## BiSeBr (P6_3mc, hexagonal)
r²SCAN+rVV10 results
electron band mass: 0.37 m_0

## KCaGeBr5 (C2/c, monoclinic)
r²SCAN+rVV10 results
electron band mass: 1.50 m_0

## Li2BiPuS4 (P2/m)
r²SCAN results
electron band mass: 16.00 m_0

## K3NaZn2Ge2 (Pm, monoclinic)
r²SCAN results
electron band mass: 0.60 m_0

## double perovskite Ba2YSbO6 (Fm-3m)
r²SCAN results
electron band mass: 0.44 m_0

## AcNb6Cl18 (R-3, rhombohedral)
r²SCAN+rVV10 results
electron band mass: 39.00 m_0

## Tl2PbOsO6 (R-3)
r²SCAN results
electron band mass: 1.10 m_0

## RbPuGeSe3 (P2_1/m, monoclinic)
r²SCAN+rVV10 results
electron band mass: 0.52 m_0

## AgCrHfSe4 (Imma, orthorhombic)
r²SCAN results
electron band mass: 0.75 m_0

## Rb2CdZnP2 (P-6m2, hexagonal)
r²SCAN+rVV10 results
electron band mass: 0.12 m_0

## KGaP4O12 (C2/m)
r²SCAN results
electron band mass: 0.61 m_0

## BaAlIrO6 (P312, trigonal)
r²SCAN results
electron band mass: 3.90 m_0